compound	case	method	remark	electronic energy of the reactant complex relative to the separated reactants [kJ/mol]	electronic energy of the first transition state relative to the separated reactants (Ge-F forms and H transfer) [kJ/mol]	electronic energy of the intermediate relative to the separated reactants (adduct) [kJ/mol]	electronic energy of the product complex relative to the separated reactants [kJ/mol]
aqueous cleavage of the Ge-O bond of GeH2(GeH3)-OH (a cluster model of germanium) by HF with H3O⁺	associative reaction path, 1 M etchant as a preformed complex, 3 added explicit waters	ωB97M-V/SMD//B3LYP-D4	this method missed its lab check	-49.0	-42.5	-59.5	-65.4